DFT results

ZrPd (Pm-3m), on the lattice of TiPd
functional: optB88-vdW
density of states within about 0.2 eV of the Fermi energy: 1.071 states/eV per atom
avg. Fermi velocity vF: 5.496 10⁵ m/s

EuCu (Pm-3m)
functional: PBE
remark: doubtful
density of states within about 0.2 eV of the Fermi energy: 1.460 states/eV per atom
DOS spin polarization near EF: 48.49 %

A15 V3Au (Pm-3n)
functional: revPBE
density of states within about 0.2 eV of the Fermi energy: 1.772 states/eV per atom

TiSSe (P3m1)
functional: LDA
density of states within about 0.2 eV of the Fermi energy: 0.268 states/eV per atom
avg. Fermi velocity vF: 3.703 10⁵ m/s

WSiC2 (P3m1), -0.5% biaxial strain in the (0001) plane
functional: LDA
remark: doubtful: the average over energy may be far from the value at the Fermi level itself, and can even change the other way
density of states within about 0.2 eV of the Fermi energy: 0.325 states/eV per atom

ordered Sn0.25Si0.25Ge0.5 (P3m1), +1.5% uniaxial strain along [11-20]
functional: PBE
density of states within about 0.2 eV of the Fermi energy: 0.046 states/eV per atom

Mn2VSbSe5, nanosheet
functional: MS2
density of states within about 0.2 eV of the Fermi energy: 0.116 states/eV per atom
DOS spin polarization near EF: 28.22 %
largest single-site spin moment (m_max): 4.264 Bohr magnetons

Y2AgO4 (I4/mmm)
functional: PBE
remark: doubtful
density of states within about 0.2 eV of the Fermi energy: 0.074 states/eV per atom

MnRhNiSi (F-43m)
functional: PBEsol
density of states within about 0.2 eV of the Fermi energy: 0.757 states/eV per atom
avg. Fermi velocity vF: 3.592 10⁵ m/s
DOS spin polarization near EF: -32.62 %
largest single-site spin moment (m_max): 3.328 Bohr magnetons

BaInBi (P6_3/mmc)
functional: WC
remark: doubtful
density of states within about 0.2 eV of the Fermi energy: 0.713 states/eV per atom

FeCo3 (Pmm2)
functional: optB86b-vdW
density of states within about 0.2 eV of the Fermi energy: 1.144 states/eV per atom
avg. Fermi velocity vF: 2.141 10⁵ m/s
DOS spin polarization near EF: -65.80 %
largest single-site spin moment (m_max): 2.447 Bohr magnetons

TiCoMoAl (F-43m)
functional: LDA (VWN)
density of states within about 0.2 eV of the Fermi energy: 1.360 states/eV per atom
DOS spin polarization near EF: -6.40 %
largest single-site spin moment (m_max): 1.145 Bohr magnetons

Ge2Si3C3Sn2 (R3m)
functional: PBEsol
density of states within about 0.2 eV of the Fermi energy: 0.168 states/eV per atom

ordered Ta0.5Nb0.5As0.5P0.5 (Imm2), +2.4% biaxial strain in the (001) plane, other dimensions held
functional: PBE
density of states within about 0.2 eV of the Fermi energy: 0.192 states/eV per atom
E_strained − E_unstrained: 25.32 meV atom⁻¹
average in-plane stress (tensile positive): 9.739 GPa

LaCuSi (P63/mmc)
functional: WC
remark: doubtful
density of states within about 0.2 eV of the Fermi energy: 0.437 states/eV per atom

TaMoSe4 (Cm), -1% biaxial strain in the (100) plane
functional: optB88-vdW
density of states within about 0.2 eV of the Fermi energy: 0.549 states/eV per atom

B2 NiZr
functional: PBEsol
density of states within about 0.2 eV of the Fermi energy: 1.117 states/eV per atom
avg. Fermi velocity vF: 4.487 10⁵ m/s

Ir2GeSi (Pmn21), -3% uniaxial strain along [100], other dimensions held
functional: PBEsol
density of states within about 0.2 eV of the Fermi energy: 0.412 states/eV per atom
E_strained − E_unstrained: 8.649 meV atom⁻¹
uniaxial stress σ (positive in tension): -6.551 GPa

ReSSe (R3m)
functional: MS2
density of states within about 0.2 eV of the Fermi energy: 0.678 states/eV per atom
avg. Fermi velocity vF: 3.585 10⁵ m/s

LiMgPt4 (P-6), +3.6% biaxial strain in the (0001) plane
functional: PBEsol
density of states within about 0.2 eV of the Fermi energy: 0.538 states/eV per atom
E_strained − E_unstrained: 37.93 meV atom⁻¹
average in-plane stress (tensile positive): 10.48 GPa

MgZrSb2 (R-3m), on the lattice of MgZrBi2
functional: rSCAN
density of states within about 0.2 eV of the Fermi energy: 0.293 states/eV per atom
avg. Fermi velocity vF: 5.489 10⁵ m/s

Li6PtPb2 (P-62m)
functional: SCAN
density of states within about 0.2 eV of the Fermi energy: 0.219 states/eV per atom

ordered Ta0.5Nb0.5S4 (P422)
functional: PBE
density of states within about 0.2 eV of the Fermi energy: 0.235 states/eV per atom

ε-FeSi-type NiSi, -1.2% uniaxial strain along [001]
functional: PBEsol
density of states within about 0.2 eV of the Fermi energy: 0.324 states/eV per atom
E_strained − E_unstrained: 0.676 meV atom⁻¹
uniaxial stress σ (positive in tension): -1.250 GPa